Computed values

tetragonal OsAl2 (I4/mmm, no. 139) / HSE06+D3(BJ)+SOC / calculated E_g^dir: 1.949 eV
hexagonal B4N3As (P-6m2, no. 187) / HSE06@PBE / calculated E_g^dir: 0.400 eV
orthorhombic HfZrO4 (Cmmm, no. 65), uniaxial [001] strain of +2% / LAK / calculated E_g^dir: 4.128 eV
rhombohedral Tl3AsS3 (R3m, no. 160) / HSE06 / calculated E_g^dir: 1.234 eV
BiSbSe3, atomically thin sheet, isotropic in-plane strain of +1.2% / HSE03 / calculated E_g^dir: 1.331 eV
ScInGaN3 (P3m1), +1.5% uniaxial strain along [1-100] / GW (G0W0@PBE) / calculated E_g^dir: 1.260 eV
tetragonal PbZnO2 (P4/nmm, no. 129) / PBE / calculated E_g^dir: 1.072 eV
hexagonal InS (P63/mmc, no. 194) / PBE0 / calculated E_g^dir: 2.213 eV; vs lab value: InS (β, orthorhombic): smallest direct gap = 2.58 eV
InScO3 (C2/m), at 10 GPa / HSEsol / calculated E_g^dir: 4.867 eV
monoclinic GeC3O8 (C2, no. 5) / HSE06@PBE / calculated E_g^dir: 6.503 eV
orthorhombic KYOS (Pmm2, no. 25) / WC / calculated E_g^dir: 1.651 eV
B6Sb5N (P31m) / HSE06@PBE / calculated E_g^dir: 1.265 eV
PbSi3C4 (P3m1) / HSE06@PBE / calculated E_g^dir: 1.943 eV
tetragonal NaBiHf2O6 (P4mm, no. 99) / PBE / calculated E_g^dir: 2.800 eV
CaPbTi2O6 (Amm2) / mBJ / calculated E_g^dir: 3.183 eV
HgTe (P3221) / GW (G0W0@PBEsol) / calculated E_g^dir: 1.252 eV; vs lab value: HgTe (zincblende, F-43m): band gap = 0.0 eV (298 K, zero-gap, direct)
Sc3GaN4 (P4/mmm) / GW (G0W0@PBE) / calculated E_g^dir: 1.196 eV
HfSSe, atomically thin sheet / HSE06 / calculated E_g^dir: 1.450 eV
tetragonal ScInN2 (P4/mmm, no. 123), +3.38% shear, axes [100] and [001] / GW (G0W0@PBE) / calculated E_g^dir: 1.361 eV
hexagonal AlBN2 (P-6m2, no. 187) / HSE06@PBE / calculated E_g^dir: 3.980 eV
HfZrGe2O8 (Pmm2) / PBEsol / calculated E_g^dir: 1.163 eV
tetragonal Sr2HfZrO6 (P4/mbm, no. 127) / HSE06@PBE / calculated E_g^dir: 5.684 eV
InSe, sheet / PBE0@PBE / calculated E_g^dir: 2.934 eV
hexagonal SnC (P63mc, no. 186), (0001) in-plane biaxial strain of +3% / GW (G0W0@PBE) / calculated E_g^dir: 0.833 eV